Computed values

## amorphous SiO2 with 4.1 OH per 100 Å² of surface, reaction O-H* + Hf(MeCp)2Me(OMe) → O-Hf(MeCp)2Me* + MeOH (Hf(MeCp)2Me(OMe) = methoxo(methyl)bis(methylcyclopentadienyl)hafnium) at a full inhibitor layer of butylphosphonic acid (bound by BuPO3H2 + OH* → PC4H10O3* + H2O; 3.4 per nm²), in-plane cell area 1.45 nm², pressure of the gas 10 Pa
transition-state theory on HSE06-D3(BJ)//r²SCAN+rVV10 results
remark: not checked against measurements; a higher saddle may lie on the way; a spectator ligand has slipped on or left its metal; an unconfirmed saddle; one patch of a glass that a learned potential made; the slab has a lower form; with estimated vibrations
log10 of the rate constant of the reaction from the adsorbed state in s⁻¹ (250 °C): -22.3